Calculations on the (001) face of monoclinic indium niobate (thickness t = 10.3 Å) with DFT-HSE06 yield a theoretical E<sub>gap</sub> of 4.24 eV.

Calculations on the (100) surface of CdHg2S3 [Cmc21] (18.6 Å film) with HISS+SOC yield a theoretical E<sub>gap</sub> of 1.96 eV.